DFT results

formula, case, method, remark, result
fcc Cu(110) roughened by 0.75 monolayer of its own atoms on random lattice sites, "mean of 2 samples, 108 Å² surface cell", PBEsol + Boltzmann transport, the same calculation in r2SCAN missed its lab check, "diffuseness 1 - p of electron scattering (share of drift momentum lost, 0 if specular) 0.267; added resistivity times thickness per surface of a thick film (averaged over current directions) 3.50 μΩ cm nm; added resistivity times thickness per surface of a thick film (current along [1-10]) 3.06 μΩ cm nm; added resistivity times thickness per surface of a thick film (current along [001]) 3.94 μΩ cm nm"
"fluorinated (111) surface of cubic bixbyite In2O3, 3.4 F atoms/nm²", "reaction InBr* + 2 F* → In vacancy + InF2Br(g) at a top In atom (originally bonded to 3 O and 3 F), periodic surface cell, 1.78 nm² in area", HSE06-D3(BJ)//r²SCAN+rVV10, not checked against measurements, desorption energy of the etch product 6.01 eV
(10-10) face of beta-Si3N4 carrying 4.5 NH2 and 4.5 NH groups per square nanometer, "etch step (*N)3Si(NH2) + HF(g) → (*N)2SiF(NH2) + *NH (HF breaking the Si-N back bond, with a neighbouring group of the surface as the proton's relay), simulation box with 1.32 nm² in-plane area", RPBE//r²SCAN+rVV10, r2SCAN+rVV10 missed its lab check on barriers, activation barrier (from the adsorbed state) 1.85 eV; transition-state energy (relative to the separated reactants) 1.34 eV; reverse barrier 1.41 eV
dissociative electron capture by gaseous RhF2Cl to give RhFCl + F⁻, -, PBE0-D3(BJ)//ωB97X-D3(BJ), not checked against measurements, thermochemical threshold energy at 0 K -0.35 eV
C2H4/Ir(111), -, detailed balance with unit sticking on optB88-vdW//rev-vdW-DF2, the same calculation in rev-vdW-DF2 missed its lab check on binding energies, log10 of the desorption rate constant in s⁻¹ (200 °C) 3.1; log10 of the desorption rate constant in s⁻¹ (300 °C) 5.5; log10 of the desorption rate constant in s⁻¹ (400 °C) 7.1
reaction Al(C2H5)3* → Al(C2H5)2* + C2H5* on Al/Ni-terminated NiAl(110) precovered with 6.4 CO per nm², slab area 0.94 × 10⁻¹⁴ cm² per cell, optB88-vdW//rev-vdW-DF2, the same calculation in rev-vdW-DF2 missed its lab check on clean surfaces' barriers; the saddle has no imaginary mode on a rigid slab, activation barrier from the adsorbed reactant 0.41 eV; energy of the transition state relative to the gas-phase reactant -0.59 eV
O interstitial in low-density amorphous InGaZnO4 (5.53 g/cm³), "at a site where it rests at charge 0 as a peroxide ion, with O bonded to Zn at 1.98 Å, In at 2.17 Å, and O bonded to Ga at 1.99 Å, Zn at 2.05 Å, In at 2.57 Å, Fermi level at the conduction band minimum, against ½O2", DFT-HSE06, "a learned potential made the glass; not checked against measurements, and a related check on crystals missed; a single hole may be bound too weakly; one site in one model", formation energy (charge -1) 0.65 eV
amorphous MoO3 with 4.1 OH per nm² (a model of molybdenum's native oxide), "tetrakis(dimethylamido)hafnium adsorbed on a full inhibitor layer of acetic acid (bound by AcOH + OH* → C2H3O2* + H2O; 4.1 per nm²), 1.46 nm² cell", HSE06-D3(BJ)//r²SCAN+rVV10, not checked against measurements; a structure isn't fully relaxed; includes a rearrangement of the surface; one patch of a glass that a learned potential made; the reference layer relaxed to a lower form, molecular adsorption energy (negative if bound) -1.63 eV